Calculated properties

[r2SCAN+rVV10] strontium scandium oxide (Sr₃Sc₂O₆) [R-3c, no. 167]: volume = 14.1 Å³/atom
[the study of a defect (r2SCAN+rVV10, against HSE06's band edges)] Sb₂AsS₂ [C2/m, no. 12], copper interstitial defect (Cuᵢ): ΔEf of the defect at midgap under optimal growth conditions for its formation = 0.73 eV, interstitial formation energy at mid-gap (elemental reference) = 0.50 eV
[r2SCANh] MoCr11Si24 [F222]: crystallographic density Dx = 5.34 g/cm³, decomposition energy ΔEd (compound minus competing phases) = 42 meV/atom
[r2SCAN] Y₃CBi [Pm-3m, no. 221]: net magnetic moment μ = 0.00 Bohr magnetons per atom
[HSE06] WTe₃O₁₂ [P-1, no. 2]: heat of formation = -1.10 eV per atom
[r2SCAN] barium europium oxide (BaEuO₂) [R-3m, no. 166] (remark: the magnetic order is undecided): net magnetic moment μ = 0.00 Bohr magnetons per atom
[r2SCAN] La-Ni-In compound LaNi₂In₂ [C2/m, no. 12]: volume = 20.6 Å³/atom
[r2SCAN] LaY [R3m]: volume = 35.7 Å³/atom
[r2SCAN] TiV3C [Pnma]: surface energy γ of the lowest-energy face in its most stable termination at the carbon-rich limit = 2.39 J m⁻², WF of the most easily formed facet in its most stable termination at the carbon-rich chemical potential limit = 3.71 eV
[r2SCAN+rVV10] indium telluride (InTe₂) [Cmcm, no. 63], (021) face: electron work function = 5.23 eV
[r2SCAN] purple plague (Al₂Au) [Fm-3m, no. 225], (110) face: electron work function = 4.63 eV
[HSE06] Ga₃SiCN₃ [Pm, no. 6]: calculated Eg (direct) = 1.57 eV, calculated fundamental gap including spin–orbit effects = 1.57 eV
[r2SCAN] D03 CoFe₃ [Fm-3m, no. 225], oxygen interstitial defect (Oᵢ) (remark: with a doubt in its output): binding energy of an extra oxygen atom to the host lattice = 0.54 eV
[r2SCAN+rVV10] bismuth rhodium bromide (Bi₇RhBr₈) [P2₁/c, no. 14], (10-1) face: surface energy σ = 0.21 J m⁻²
[r2SCAN] EuAuHg2 [Cmcm]: crystallographic density Dx = 12.70 g/cm³, decomposition energy ΔEd (compound minus competing phases) = 2 meV/atom, cohesive energy (E_coh) = 2.19 eV per atom, total DOS at the Fermi energy = 0.57 per eV per atom
[an optimally tuned hybrid with spin-orbit coupling] cesium copper selenide (CsCuSe) [Pmma, no. 51]: calculated bandgap energy = 3.37 eV
[HSE06] thallium bismuth sulfide (TlBiS₂) [R-3m, no. 166]: calculated Eg (direct) = 0.83 eV, calculated fundamental gap including spin–orbit effects = 0.26 eV [experiment: band gap = 0.4 eV]
[r2SCAN] silver magnesium aluminum sulfide (AgMg₂AlS₄) [I-42m, no. 121]: heat of formation = -1.29 eV per atom
[r2SCAN+rVV10] Zn₄Se₃S(331) surface [P-43m, no. 215]: surface energy σ = 0.75 J m⁻²
[r2SCAN] Ta-Pd compound TaPd₇ [C2/m, no. 12]: heat of formation = -0.32 eV per atom
[r2SCAN] NdCu2Ge2 [I4/mmm]: volume = 17.4 Å³/atom
[r2SCAN+rVV10] radium cobalt oxide (Ra₄CoO₆) [R-3c, no. 167], (12-32) face, no spin: surface energy σ = 0.76 J m⁻²
[r2SCAN+rVV10] CoIn2 [Fddd]: heat of formation = 0.03 eV per atom
[r2SCAN] Nd11Ir4In9 [Cmmm], (120) surface: surface energy σ = 1.04 J m⁻²